First-principles data

Formula & Space group & Case & Theory & Remark & Result \\
\hline
Cu(111) with no preadsorbed species & - & band of the symmetric Ru-C stretch of CH bonded to two C and Ru (one mode per cell) at the reacting site after the step RuCp2 → Ru(C5H5)* + C5H5*, slab model with a cell area of 0.9 nm² & r²SCAN+rVV10 & such values missed their lab check in r2SCAN+rVV10; the product may have lower forms & harmonic normal-mode frequency 382 1/cm; harmonic wavenumber ν̃ of the deuterated analogue (D instead of H) 364 1/cm \\
zinc-blende GaP & F-43m & N on P's site next to Si on Ga's site, charge 0, C3v symmetry, local vibrational mode: the highest of 2, shared by the defect's N and Si & r2SCAN meta-GGA & - & mode frequency (harmonic) 557 1/cm; harmonic vibrational frequency (64-site supercell, single k-point) 554 1/cm; ω$_{harm}$ (defect ²⁸Si → ³⁰Si) 551 1/cm; harmonic frequency ω with nitrogen-15 substituted for the defect's nitrogen-14 atom 545 1/cm \\
bare Mo(110) & - & band of the antisymmetric Mo-N stretch of NH bonded to three Mo (the lower in wavenumber of 2 such; one mode per cell) at the reacting site after the step NH2* → NH* + H* (earlier: NH2 is adsorbed alone), 1.1 nm² cell & DFT (PBEsol) & such values missed their lab check in r2SCAN+rVV10; the product may have lower forms & harmonic normal-mode frequency 342 1/cm \\
InGaZnO$_4$ (amorphous, surface OH: 6.9 nm⁻²) & - & band of the Ga-O stretch of OH bonded to Ga (the higher in wavenumber of 2 such; one mode per cell) at the reacting site before the step O-H* + MoO2Cl2 → O-MoO2Cl* + HCl, slab model with a cell area of 1.2 nm² & DFT (PBEsol) & such values missed their lab check in r2SCAN+rVV10; one small patch, and a learned potential made the glass & harmonic normal-mode frequency 669 1/cm \\
Si(111)–CH$_3$ at 100% coverage of the Si atop sites & - & band of the Si-C stretch of CH3 bonded to Si (9 modes per cell), slab model with a cell area of 1.2 nm² & r²SCAN+rVV10 & - & intensity-weighted mean harmonic frequency 680 1/cm; harmonic wavenumber ν̃ of the deuterated analogue (D instead of H) 637 1/cm \\
hydroxylated monoclinic HfO2(-111), with 2.3 terminal OH and 2.3 bridging OH per nm² & - & band of the Hf-O stretch of O bonded to Hf and Ta (mixed with the antisymmetric Hf-O stretch of O bonded to three Hf and Ta; one mode per cell) at the reacting site after the step O-H* + TaCl5 → O-TaCl4* + HCl, 1.3 nm² cell & DFT (PBEsol) & such values missed their lab check in r2SCAN+rVV10; the product may have lower forms & harmonic normal-mode frequency 538 1/cm \\
BN & F-43m & Mg on B's site next to interstitial H, charge -2, Cs symmetry, local vibrational mode: the 3rd highest of 3, a bend or wag of H across its bond to B & HSE06 at r²SCAN's lattice & - & mode frequency (harmonic) 1784 1/cm \\
iridium(111) carrying a quarter monolayer of oxygen in fcc hollows, (2×2) & - & band of the symmetric Ir-O stretch of OH bonded to two Ir (one mode per cell) at the reacting site after the step RuCp2 → C10H9Ru* + H* (RuCp2 dissociates at a C-H bond of a ring), slab model with a cell area of 1.0 nm² & rev-vdW-DF2 & such values missed their lab check in r2SCAN+rVV10; the product may have lower forms & harmonic normal-mode frequency 430 1/cm \\